[PBEsol on HSE06 geometries] wurtzite GaN, Sc_Ga-Fe_Ga complex, charge 0, spin 5/2, about C1 symmetry, nucleus: Ga with 4 N at 1.93 to 1.96 Å, 3.21 Å from the atom with the most spin (remark: the isotropic part lacks core polarization): isotropic hf interaction constant a of ⁶⁹Ga = 10.8 MHz, dipolar hyperfine coupling T(⁶⁹Ga) (A∥ = A_iso + 2T) = 1.35 MHz
[DFT-HSE06] beta-Ga2O3, Zr_Ga-Be_Ga complex, charge +1, spin 1/2, on the Ga site with 4 O at a mean 1.84 Å and the Ga site with 6 O at a mean 2.00 Å, about C1 symmetry, nucleus: Ga with 4 O at 1.83 to 1.88 Å, 3.35 Å from the atom with the most spin (remark: the isotropic part lacks core polarization): isotropic hf interaction constant a of ⁶⁹Ga = -3.26 MHz, dipolar hyperfine coupling T(⁶⁹Ga) (A∥ = A_iso + 2T) = 0.42 MHz